First-principles data

Formula & Symmetry & System & Functional & Calculated E$_{gap}$ [eV] & expt. \\
\hline
Sr$_{2}$Sb$_{2}$Te & - & film, in (101) orientation,, about 12 Å thick, orientation given in the ordered crystal's axes, with niobium in place of the outermost antimony & DFT-HSE06 & 0.00 & - \\
CdCl$_{2}$SSn & Cmcm & - & rev-vdW-DF2 & 2.31 & CdCl2SSn (orthorhombic): band gap = 2.87 eV \\